Q: What does PBEsol+D3 give for C18H16S2 (space group P21/c) (at p = 1.5 GPa)?
A: The calculated smallest direct gap is 2.576 eV.